Calculated properties

GGA-PBEsol run on monoclinic O4SiTi [P2_1], (001) face, 4.8 Å slab finished: average nearest-neighbor distance = 1.646 angstrom, slab thickness between the outermost nuclei = 4.119 angstrom, minimum nearest-neighbour distance = 1.536 angstrom
GGA-PBE run on rhombohedral Al2AsSb [R3m], (11-20) face, 12.7 Å slab finished: E_surf = 0.5 J/m2
DFT-LDA run on tetragonal NiZn, (110) face, 11.3 Å slab (remark: doubtful: it includes the strain energy of another functional's geometry) finished: E_surf = 2.6 J/m2
r2SCAN meta-GGA run on InGaAl2N4 [I-4], (100) surface, 6.8 Å film finished: average nearest-neighbor distance = 1.860 angstrom, slab thickness between the outermost nuclei = 5.983 angstrom, minimum nearest-neighbour distance = 1.511 angstrom
GGA-PBE run on triclinic Ba4PbS8Sn3 [P1] finished: ΔH_mix relative to BaSnS2 (P21/c) and BaPbS2 (P21/c) = 2.728 meV/atom
GGA-PBEsol run on tetragonal O4RuW [P-42_1m] finished: C44 = 106.0 GPa
WC run on Rh [Fm-3m], (001) surface, 17.2 Å film finished: DOS near EF (about ±0.2 eV) = 1.475 states/eV per atom
PET-OMAD-S (machine-learned potential) run on rhombohedral C4NbTa2Ti [R3m], (11-20) face, 6.3 Å slab finished: E_surf = 3.6 J/m2
vdW-DF-C09 run on trigonal AlAsInSb [P3m1], (11-20) face, 19.7 Å slab (remark: doubtful: it includes the strain energy of another functional's geometry) finished: E_surf = 0.6 J/m2
PBE+D3 run on trigonal Al3As4Ga [P-3m1], aluminum-site cadmium (CdAl) (site 2 of 2), on 1 of 12 sublattice sites (remark: doubtful: it includes the strain energy of another functional's geometry) finished: ΔE_sub = 1.0 eV
rigid-ion Morse (force field) run on SnGeO4 [Cmmm], (010) surface, 16.4 Å film finished: E_surf = 1.9 J/m2
DFT-LDA run on rock-salt CHf [Fm-3m], hafnium-site yttrium (YHf), on 1 of 16 sublattice sites finished: a-axis lattice constant = 4.600 angstrom, mean dopant-site bond length (CN = 6) = 2.366 angstrom, volumetric strain based on volume per atom = 1.416 %
MACE-MPA-0 (machine-learned potential) run on orthorhombic Ge3LiSr2 [Pnnm], neutral strontium vacancy defect (VSr) (11-fold site), 48-atom supercell, elemental reference states finished: formation enthalpy = 2.3 eV
DFT-LDA run on hexagonal Hg2STe [P6_3mc], neutral sulfur vacancy defect (VS), 32-atom supercell, elemental reference states (remark: doubtful: it includes the strain energy of another functional's geometry) finished: formation enthalpy = 1.8 eV
r2SCAN meta-GGA run on monoclinic HfSe4Sn [C2/m], atomically thin sheet, 2L finished: EA = 5.3 eV
GGA-PBEsol run on orthorhombic NiPtV [Imm2] finished: a-axis lattice constant = 2.652 angstrom, lattice constant b = 3.616 angstrom, length of lattice vector c = 7.914 angstrom, crystallographic density Dx = 13.33 g/cm³, average nearest-neighbor distance = 2.575 angstrom, minimum nearest-neighbour distance = 2.564 angstrom